[r²SCAN+rVV10] SrCu2O4 (I41/a): net magnetization = 0.00 μ_B/atom
[r2SCAN meta-GGA] Mg6Se5S (C2/m, No. 12): net magnetization = 0.00 μ_B/atom
[r2SCAN meta-GGA] ZnTi6N4 (P-3m1, No. 164) (remark: the magnetic order is undecided): net magnetization = 0.05 μ_B/atom
[r²SCAN+rVV10] sodium selenate (Fddd, No. 70): net magnetization = 0.00 μ_B/atom
[DFT (PBEsol)] Ag16Mg7TeO32 (I-4, No. 82): net magnetization = 0.00 μ_B/atom
[r²SCAN+rVV10] Sr4Bi3 (I-43d): net magnetization = 0.00 μ_B/atom
[r²SCAN+rVV10] KAg (R-3m, No. 166): net magnetization = 0.00 μ_B/atom
[r2SCAN meta-GGA] BaCa7Zr12O32 (Cm, No. 8): net magnetization = 0.00 μ_B/atom